First-principles data

HSE06 run on triclinic BaFe2P4O14 (P-1) finished: formation energy per atom = -2.4 eV atom⁻¹
r2SCAN run on rhombohedral Mo6ThS8 (R-3) finished: crystallographic density Dx = 6.42 g/cm^3, energy relative to the most stable decomposition products = -29 meV/atom, atomisation energy per atom = 5.33 eV atom⁻¹
r2SCAN run on orthorhombic CuY2NaSe4 (Cmcm) finished: formation energy per atom = -1.7 eV atom⁻¹
r2SCAN run on (010)-oriented orthorhombic ordered CuGa0.5Al0.5Te2 surface (Pmn21) finished: VBM depth below vacuum = 4.7 eV
r²SCAN+rVV10 run on monoclinic CrSiTeO8 (P21/c) finished: magnetic moment = 0.0 Bohr magnetons per atom
r²SCAN+rVV10 run on cubic Nb3Sb2Te5 (I-43m) finished: formation energy per atom = -0.5 eV atom⁻¹
r2SCAN run on tetragonal PdSiTe2 (I-42d) finished: magnetic moment = 0.0 Bohr magnetons per atom
r2SCAN run on monoclinic In6Hg3AuAg18 (C2/m) finished: crystallographic density Dx = 10.79 g/cm^3, energy relative to the most stable decomposition products = 37 meV/atom, atomisation energy per atom = 2.56 eV atom⁻¹, Fermi-level density of states = 0.30 per eV per atom